{"compound": "spinel magnesium indium oxide", "space_group": "No. 227", "method": "AM05", "Poisson's ratio from the Hill-averaged bulk and shear moduli": 0.311, "polycrystalline longitudinal elastic wave velocity v_l [km s⁻¹]": 5.994, "isotropic aggregate V_S [km s⁻¹]": 3.140, "Θ_D (elastic) [K]": 442.9}